formula	system	theory	remark	energy change on moving the defect from bulk CuAl2 to the boundary (negative if energetically favourable) [eV]
diffusion of the pair of substitutional S and a vacancy on Al sites along the (112)[1-10] symmetric tilt grain boundary in θ-CuAl2	-	r²SCAN	not checked against measurements; the defect's lowest form includes an antisite, and might come apart	-0.98
diffusion of the Cu vacancy along the coincidence interface of Al-terminated θ-CuAl2(001) with N-terminated WC-type TaN(0001)	matched at 3:15 surface cells, rotated by 15°, TaN strained by 0.1% and -3.7%	RPBE	the same calculation in r2SCAN missed its lab check; an idealized interface	-0.55